DFT results

formula & system & method & remark & result \\
\hline
amorphous indium-gallium oxide (2:1 In:Ga) & O atom (of a hydroxyl; neighbours Ga at 1.99 Å (which has 5 O), Ga at 2.01 Å (6 O), In at 2.31 Å (6 O); H at 1.022 Å; 1.02 Å from the defect) at interstitial H (charge +1; as a hydroxyl; nearest metals Ga at 2.4 Å, Ga at 2.4 Å, Ga at 2.4 Å, In at 2.8 Å and In at 2.9 Å), 1 eV broadening, energy scale calibrated to ZnO's measured peak & LAK with a full core hole on r2SCAN geometries & not checked against measurements; a learned potential made the glass & O K-edge absorption cross section at the 1st of 3 peaks 0.82 Mb; σ$_{peak}$ (O K-edge, 2nd of 3 peaks) 1.09 Mb; oxygen K-edge X-ray absorption cross section at peak 3 of 3 1.09 Mb \\
low-density amorphous InGaZnO$_4$ (5.24 g/cm³) & O atom (neighbours Ga at 1.83 Å (which has 4 O), Zn at 1.99 Å (4 O), In at 2.04 Å (5 O)), defect-free, quenched sample 7, rearranged to a lower form, 1 eV broadening, energy scale calibrated to ZnO's measured peak & r2SCAN with a full core hole & not checked against measurements; a learned potential made the glass & O K-edge absorption cross section at the 1st of 3 peaks 0.94 Mb; σ$_{peak}$ (O K-edge, 2nd of 3 peaks) 0.78 Mb; oxygen K-edge X-ray absorption cross section at peak 3 of 3 0.66 Mb \\
amorphous indium-gallium oxide (1:2 In:Ga) & O atom (neighbours Ga at 1.91 Å (which has 5 O), Ga at 1.93 Å (4 O), In at 2.21 Å (6 O), In at 2.35 Å (5 O); 2.06 Å from the defect) at an O vacancy (charge +2; the missing O was bonded to 1 In and 2 Ga; nearest metals In at 1.9 Å, Ga at 2.0 Å, Ga at 2.1 Å, In at 3.3 Å and In at 3.4 Å), 1 eV broadening, energy scale calibrated to ZnO's measured peak & r2SCAN with a full core hole & not checked against measurements; a learned potential made the glass; includes a lasting rearrangement of the glass & O K-edge absorption cross section at the 1st of 2 peaks 1.32 Mb; σ$_{peak}$ (O K-edge, 2nd of 2 peaks) 0.85 Mb \\